DFT results

According to r²SCAN+rVV10 on rescaled rev-vdW-DF2 geometries, subsurface interstitial O under the Al-terminated RuAl(100) surface (the most weakly bound atom of an adsorbed layer of 5.6 O atoms/nm² (4 per cell), with the others left on the surface, most stable site 2.15 to 4.3 Å deep) (remark: the same calculation in rev-vdW-DF2 missed its lab check on pure metals) has an energy with respect to surface-adsorbed O of 2.83 eV.